With HSE06 on r2SCAN geometries, we obtain for an interstitial Co impurity in hydrogenated silicon nitride dielectric (amorphous SiN:H, [H] = 20 at.%) (charge +1, mean over cells) (remark: not checked against measurements; the glass is a bond-switching model) an Em (10 Å, from lowest-energy site) of 1.45 eV.
With r2SCAN+rVV10 on r2SCAN geometries, we obtain for a single interstitial Ni atom in a-Al₂O₃ (charge +1, mean over cells) (remark: not checked against measurements; a learned potential made the glass; a lower path may be missing) an Em (10 Å, from lowest-energy site) of 2.31 eV.
Calculations on a single interstitial Cu atom in a-Al₂SiO₅ (charge +1, mean over cells) with DD-PBE0 on r2SCAN geometries (remark: not checked against measurements; a learned potential made the glass) yield an Em (10 Å, from lowest-energy site) of 1.37 eV.
With DFT-r2SCAN, we obtain for a single interstitial Na atom in a-LaAlO₃ (charge +1, mean over cells) (remark: not checked against measurements; a learned potential made the glass) an Em (10 Å, from lowest-energy site) of 1.90 eV.